Q: What does optB88-vdW give for Ta5Ni8 (space group R-3m) (remark: doubtful: it includes the strain energy of another functional's geometry)?
A: The ΔH<sub>f</sub> is -0.26 eV atom⁻¹.

Task: estimate the DFT-PBEsol result for a sheet of ZrS<sub>2</sub>Br<sub>2</sub>.
Answer: electron affinity 4.59 eV